DFT results

anisotropic Eliashberg theory in r2SCAN predicts that Ti3Rh2In3 (P-62m) has an anisotropic Eliashberg T_c (r2SCAN, with any spin-orbit correction) of 0.0 K.
anisotropic Eliashberg theory in r2SCAN gives NdCu4Be (P-6m2) an anisotropic Eliashberg T_c (r2SCAN, with any spin-orbit correction) of 2.1 K.
anisotropic Eliashberg theory in r2SCAN predicts that ScRhGa3 (Pnma) (spin-orbit: if heavy) has an anisotropic Eliashberg T_c (r2SCAN, with any spin-orbit correction) of 0.8 K.
anisotropic Eliashberg theory in r2SCAN gives YCuSi2 (C2/m) (spin-orbit: if heavy) an anisotropic Eliashberg T_c (r2SCAN, with any spin-orbit correction) of 0.0 K.
anisotropic Eliashberg theory in r2SCAN predicts that Ni2PdSi4 (R-3m) has an anisotropic Eliashberg T_c (r2SCAN, with any spin-orbit correction) of 0.6 K.
anisotropic Eliashberg theory in r2SCAN predicts that Ti2TcAl (Fm-3m) has an anisotropic Eliashberg T_c (r2SCAN, with any spin-orbit correction) of 0.0 K.
anisotropic Eliashberg theory in r2SCAN gives BaAg4Ge2 (R-3m) (spin-orbit: if heavy) an anisotropic Eliashberg T_c (r2SCAN, with any spin-orbit correction) of 1.8 K.
anisotropic Eliashberg theory in r2SCAN gives PrNiZn4 (P-6m2) an anisotropic Eliashberg T_c (r2SCAN, with any spin-orbit correction) of 1.5 K.
anisotropic Eliashberg theory in r2SCAN gives hcp cadmium (P6_3/mmc) (spin-orbit: if heavy) an anisotropic Eliashberg T_c (r2SCAN, with any spin-orbit correction) of 2.7 K.
anisotropic Eliashberg theory in r2SCAN gives Cu7Ag (P4/mmm) (spin-orbit: if heavy) an anisotropic Eliashberg T_c (r2SCAN, with any spin-orbit correction) of 0.0 K.
anisotropic Eliashberg theory in r2SCAN predicts that ZrNb5C4 (C2/m) has an anisotropic Eliashberg T_c (r2SCAN, with any spin-orbit correction) of 1.0 K.
anisotropic Eliashberg theory in r2SCAN predicts that Sc5Si6 (Cmmm) has an anisotropic Eliashberg T_c (r2SCAN, with any spin-orbit correction) of 0.0 K.
anisotropic Eliashberg theory in r2SCAN predicts that Sc3AsS2 (P-3m1) (spin-orbit: if heavy) has an anisotropic Eliashberg T_c (r2SCAN, with any spin-orbit correction) of 1.8 K.
anisotropic Eliashberg theory in r2SCAN predicts that Zr2V2C3 (C2/m) has an anisotropic Eliashberg T_c (r2SCAN, with any spin-orbit correction) of 0.7 K.
anisotropic Eliashberg theory in r2SCAN gives Mg5In2 (Ibam) an anisotropic Eliashberg T_c (r2SCAN, with any spin-orbit correction) of 0.1 K.
anisotropic Eliashberg theory in r2SCAN predicts that dinickel silicide (I4/mmm) has an anisotropic Eliashberg T_c (r2SCAN, with any spin-orbit correction) of 0.0 K.
anisotropic Eliashberg theory in r2SCAN predicts that Li3Sc5Se8 (R-3m) has an anisotropic Eliashberg T_c (r2SCAN, with any spin-orbit correction) of 0.0 K.
anisotropic Eliashberg theory in r2SCAN predicts that SmRuGe (P4/nmm) has an anisotropic Eliashberg T_c (r2SCAN, with any spin-orbit correction) of 0.7 K.
anisotropic Eliashberg theory in r2SCAN gives CaRhGe (P4/nmm) (spin-orbit: if heavy) an anisotropic Eliashberg T_c (r2SCAN, with any spin-orbit correction) of 0.0 K.
anisotropic Eliashberg theory in r2SCAN predicts that Y2GeSe (R-3m) has an anisotropic Eliashberg T_c (r2SCAN, with any spin-orbit correction) of 0.0 K.
anisotropic Eliashberg theory in r2SCAN predicts that V2Al3 (P4/m) (spin-orbit: if heavy) has an anisotropic Eliashberg T_c (r2SCAN, with any spin-orbit correction) of 1.1 K.
anisotropic Eliashberg theory in r2SCAN gives KRhAs (P4/nmm) an anisotropic Eliashberg T_c (r2SCAN, with any spin-orbit correction) of 0.2 K.
anisotropic Eliashberg theory in r2SCAN predicts that Ca2Ag5 (Ibam) has an anisotropic Eliashberg T_c (r2SCAN, with any spin-orbit correction) of 0.0 K.
anisotropic Eliashberg theory in r2SCAN predicts that molybdenum monoboride (I4_1/amd) has an anisotropic Eliashberg T_c (r2SCAN, with any spin-orbit correction) of 0.7 K.
anisotropic Eliashberg theory in r2SCAN predicts that Li3YIn4 (Fmm2) (spin-orbit: if heavy) has an anisotropic Eliashberg T_c (r2SCAN, with any spin-orbit correction) of 1.7 K.
anisotropic Eliashberg theory in r2SCAN gives Mo3B2 (P4/mbm) an anisotropic Eliashberg T_c (r2SCAN, with any spin-orbit correction) of 6.8 K.
anisotropic Eliashberg theory in r2SCAN predicts that YZr4Ru5 (P4/mmm) has an anisotropic Eliashberg T_c (r2SCAN, with any spin-orbit correction) of 0.0 K.
anisotropic Eliashberg theory in r2SCAN gives Sc2Ti2N3 (C2/m) an anisotropic Eliashberg T_c (r2SCAN, with any spin-orbit correction) of 1.1 K.
anisotropic Eliashberg theory in r2SCAN predicts that NdRhCu (Imma) has an anisotropic Eliashberg T_c (r2SCAN, with any spin-orbit correction) of 0.0 K.
anisotropic Eliashberg theory in r2SCAN gives Mo3Al2Si4 (C2) an anisotropic Eliashberg T_c (r2SCAN, with any spin-orbit correction) of 0.9 K.
anisotropic Eliashberg theory in r2SCAN predicts that SrAg (Cmcm) (spin-orbit: if heavy) has an anisotropic Eliashberg T_c (r2SCAN, with any spin-orbit correction) of 0.0 K.
anisotropic Eliashberg theory in r2SCAN gives Ti4CO (I41md) an anisotropic Eliashberg T_c (r2SCAN, with any spin-orbit correction) of 0.0 K.